First-principles data

Task: estimate the r2SCAN meta-GGA result for an excess Cu atom in BPSG with B:P:Si = 3:2:14 (charge state +1, EF at midgap, averaged over the lowest-energy site of each cell) (remark: not checked against measurements; the glass is a bond-switching model).
Answer: solution energy with bulk copper as the reference state 1.19 eV and dissolution energy with respect to a free Cu atom -2.71 eV

Task: estimate the RPBE on r2SCAN geometries result for Mo interstitial in a-Ru50Ta50 (largest interstitial voids as initial sites, relaxed, arithmetic mean over sites) (remark: not checked against measurements; a learned potential made the glass).
Answer: solution energy with bulk molybdenum as the reference state 0.51 eV and dissolution energy at the saddle point of the lowest-barrier hop, relative to bulk Mo 2.01 eV